Simulation summary

DFT-PBEsol run on L12 Pt₃Sn in Pm3̄m, gold dopant on a platinum site (Au_Pt), dopant: Au, 3.7% finished: N(E) within ~0.4 eV of EF = 0.306 states/eV per atom
DFT-PBEsol run on La2Ag2O5 in C2/m finished: Debye temperature from elastic constants = 324.8 K
HSEsol run on tetragonal strontium aluminum silicide SrAl₃Si in I4mm, neutral aluminum vacancy (V_Al) (4-fold site), simulation box of 45 atoms finished: N(E) within ~0.4 eV of EF = 0.294 states/eV per atom
DFT-HSE06 run on hexagonal calcium platinum phosphide CaPtP (112̄0) surface in P6₃/mmc, 6.0 Å thick finished: work function = 3.86 eV
DFT-r2SCAN run on tetragonal intermetallic ScTiCu₄Al₂ in I4₁/amd finished: N(E) within ~0.4 eV of EF = 0.296 states/eV per atom
DFT-r2SCAN run on trigonal lanthanum rhodium platinum phosphide La₂RhPtP₂ in P3m1, neutral lanthanum vacancy (V_La), simulation box of 54 atoms finished: average displacement of first-nearest-neighbor atoms away from the defect site = -0.027 Å, max. displacement of host atoms = 0.272 Å
HSE12s run on AlC₃Ta₄ MAX phase finished: N(E) within ~0.4 eV of EF = 0.276 states/eV per atom
DFT-PBEsol run on Y2CuAs2 in P63/mmc, (11-20) surface, 8.1 Å film finished: surface energy γ = 1.48 J/m^2